GGA-PBE gives the (110) facet of AlSb (F-43m) (slab thickness = 10.9 Å) a surface energy of 0.55 J/m2.
GGA-PBEsol gives the (100) facet of NbAs₂ (C2/m) (slab thickness = 12.2 Å) a mean distance to the nearest neighbour of 2.608 Å, a distance between the film's outermost nuclei of 10.47 Å and a shortest distance between two atoms of 2.532 Å.